We ran DFT-r2SCAN on an interstitial N2 molecule in a-InGaO with In:Ga = 3:1 (void-adjacent site where it sits as molecular N2 in charge state 0, neither N bonded to a metal, EF at the CBM, relative to N2 gas) (remark: a learned potential made the glass; not checked against measurements; without dispersion; one site in one model) and found that its formation energy at charge 0 is 1.19 eV.
When a surface Al atom (bonded to 3 N, and to O of the adsorbate; 0.1 Å above the adsorbate-free surface's top heavy atom) beside intact adsorbed CO2 on bare AlN(10-10) surface (areal coverage of 1.08 per square nanometer) is calculated with PBEsol ΔSCF on r2SCAN+rVV10 geometries (remark: its lab check passed, but had no case like this; its calibration, in a metal, may not carry over), the Al 2p3/2 XPS binding energy referred to the vacuum level of the surface before adsorption and calibrated to a single measured peak is 78.32 eV.
We ran r2SCAN+rVV10 on polar orthorhombic (Pca21) Hf0.5Zr0.5O2 with Sc on 12.5% of the cation sites and compensating vacancies on 3.12% of the O sites (zero stress, single Hf14Zr14Sc4O62 SQS, lowest-energy unconstrained switching path found, 32 f.u. reversed) and found that its V‡ per cation site is 33.29 Å³ and its computed bandgap energy (at the transition state) is 4.25 eV.
We ran rev-vdW-DF2 on an ordered monolayer of the carboxylic acid C5H10O2 (R-COOH → RCOO* + ½ H2, R = butyl) on bare TiN(100) surface (3.74 molecules per square nanometre, with 1 in the computational cell) (remark: this kind of calculation missed its lab check) and found that its monolayer thickness d between the uppermost atoms of the uncoated substrate and of the molecules, neglecting H is 5.9 angstrom.
When the reaction O-H* + SiH3(NiPr2) → O-SiH2(NiPr2)* + H2 (first ligand exchange) on hydroxylated α-cristobalite SiO2(101) (single silanols, 4.9 OH/nm²) (1.63 nm² supercell) is calculated with r2SCAN+rVV10 (remark: charges from the smooth valence density), the Bader charge on the reacting O atom in the transition state is -1.53 e and the Bader charge on the reacting Si atom in the transition state is 2.83 e.
When a neutral F atom interacting with a neutral Mo atom in vacuum (lowest state identified, atoms colliding head-on, vs. initial relative kinetic energy) is calculated with scalar-relativistic PBE0 (remark: not checked against measurements), the r_min(E = 1 eV) is 1.436 angstrom, the r_min(E = 3 eV) is 1.386 angstrom, the r_min(E = 10 eV) is 1.260 angstrom, the r_min(E = 30 eV) is 1.079 angstrom, the r_min(E = 100 eV) is 0.850 angstrom and the r_min(E = 300 eV) is 0.658 angstrom.
When the gas-phase reaction Zn(acac)2 + HF → ZnF(acac) + Hacac (acac: acetylacetonato) is calculated with transition-state theory on CCSD(T)//PBE0-D3(BJ) (remark: not checked against measurements; the saddle lies below the separated products; the barrier from the reactants' complex may be much higher), the decadic logarithm of the rate per molecule (s⁻¹) at T = 200 °C with 100 Pa of the co-reactant is 1.6, the decadic logarithm of the rate per molecule (s⁻¹) at T = 300 °C with 100 Pa of the co-reactant is 2.1 and the decadic logarithm of the rate per molecule (s⁻¹) at T = 400 °C with 100 Pa of the co-reactant is 2.2.
We ran harmonic transition-state theory on optB88-vdW//rev-vdW-DF2 on scission of surface-bound HCOOH into surface-bound HCO and OH on Cu(111) (remark: the same calculation in rev-vdW-DF2 missed its lab check on barriers) and found that its decadic logarithm of the forward rate coefficient in s⁻¹ at 200 °C is -1.1, its decadic logarithm of the forward rate coefficient in s⁻¹ at 300 °C is 1.2, its decadic logarithm of the forward rate coefficient in s⁻¹ at 400 °C is 2.8, its log10 of the backward rate constant in site⁻¹ s⁻¹ at 300 °C and unit coverages is 8.3 and its log₁₀ of the surface reaction probability per collision from the gas phase at 300 °C is -10.9.
We ran B3LYP-D4/C-PCM with no outer waters on aqueous [Zn(C6H4O2)2]²⁻ (distorted tetrahedral, singlet, ligand bound by 4 phenolic O; ligand, in any protonation state: catecholate) and found that its bond length from Zn to the ligand's phenolic O is 1.988 Å.
We ran PBEsol ΔSCF on r2SCAN+rVV10 geometries on a surface O atom (bonded to H and 2 Al, and to Hf of the adsorbate; donating an H bond to O; level with the adsorbate-free surface's top heavy atom) beside the adsorbed product of the step O-H* + O-HfCl3* → (O)2HfCl2* + HCl (earlier: HfCl4 binds at O-H and loses Cl as HCl) on hydroxylated α-Al2O3 (0001) facet with bridge-bonded OH at a surface concentration of 15.3/nm² (areal coverage of 0.73 per square nanometer) (remark: its lab check passed, but had no case like this; the product may have lower forms) and found that its O 1s XPS binding energy referred to the vacuum level of the surface before adsorption and calibrated to a single measured peak is 535.68 eV and its O 1s chemical shift referenced to the substrate's own O 1s line is 1.34 eV.
We ran RPBE on C at the asymmetric 61.9° grain boundary (1 -5 5)/(-7 -1 1) (Σ17) in fluorite CoSi2 (minimum-energy arrangement found, solute density 3.96 atoms nm⁻²) (remark: not checked against measurements; a lower structure may exist) and found that its mean segregation energy E_seg per solute atom referenced to the lowest-energy site in bulk CoSi2 (negative = favorable) is -1.46 eV.
When the reaction Hf(NMe2)4 → C8H23HfN4* + H* (by C-H scission; Hf(NMe2)4 = tetrakis(dimethylamido)hafnium) at a full inhibitor layer of diethyl sulfide (bound by Et2S → C2H5S* + C2H5*; 2.5 per nm²), less one molecule per cell, on Ru (0001), bare (1.57 nm² supercell) is calculated with r2SCAN+rVV10 (remark: not checked against measurements; the inhibitors move aside, over an unknown barrier), the energy of the transition state with respect to the separated reactants is -0.50 eV, the transition-state energy relative to the adsorbed state is 0.77 eV and the change in transition-state energy due to the inhibitor (inhibited − uninhibited, most favorable site on each) is 3.07 eV.
We ran transition-state theory on ωB97M(2)//PBE0-D3(BJ) on the gas-phase reaction Co(MeCp)(CO)2 + NH3 → Co(NH2)(CO)2 + MeCpH (remark: not checked against measurements; the saddle lies below the separated products; far from the other functionals; a ground state's spin is unsure; the products need a change of spin; the barrier from the reactants' complex may be much higher) and found that its decadic logarithm of the rate per molecule (s⁻¹) at T = 200 °C with 100 Pa of the co-reactant is -30.2, its decadic logarithm of the rate per molecule (s⁻¹) at T = 300 °C with 100 Pa of the co-reactant is -23.1 and its decadic logarithm of the rate per molecule (s⁻¹) at T = 400 °C with 100 Pa of the co-reactant is -18.1.
We ran B2GP-PLYP-D3(BJ)//ωB97X-D3(BJ) on the AlBr2 + F channel of gas-phase AlFBr2 dissociation (remark: not checked against measurements) and found that its BDE(0 K) is 6.47 eV.
When a neutral O atom interacting with a neutral Ar atom in vacuum (lowest state identified, atoms colliding head-on, vs. initial relative kinetic energy) is calculated with scalar-relativistic PBE0 (remark: not checked against measurements), the r_min(E = 1 eV) is 1.974 angstrom, the r_min(E = 3 eV) is 1.403 angstrom, the r_min(E = 10 eV) is 1.149 angstrom, the r_min(E = 30 eV) is 0.955 angstrom, the r_min(E = 100 eV) is 0.747 angstrom and the r_min(E = 300 eV) is 0.554 angstrom.
When near-interface oxygen vacancy in a-La2O3/a-SiO2 (1.8 Å into the amorphous La2O3 from interface 1, total charge +1, reaction: H in the O vacancy → the vacancy + H on a nearby anion) is calculated with r2SCAN + harmonic transition-state theory (remark: one path at one site in one model; a lower spin state wasn't relaxed; only H's modes are counted; no tunnelling; not checked against measurements), the ratio of forward rate constants for H and D, kf(H)/kf(D), at 125 °C is 1.2, the ratio of forward rate constants for H and D, kf(H)/kf(D), at 400 °C is 1.3, the kH/kD for the reverse reaction at 125 °C is 4.2 and the kH/kD for the reverse reaction at 400 °C is 2.4.